Q: What does PBEsol on HSE06 geometries give for the (Sc_Al + Si_Al) complex in AlN (charge 0, spin 1/2, about C1 symmetry, nucleus: Sc with 4 N at 2.05 to 2.13 Å, part of the defect and with the most spin) (remark: transition-metal guests' couplings missed their lab check; the orbital term is left out, and may be large)?
A: The a_iso(⁴⁵Sc) is 68.1 MHz and the axial anisotropic part b of the scandium-45 hyperfine tensor (A∥ = a + 2b) is 28.6 MHz.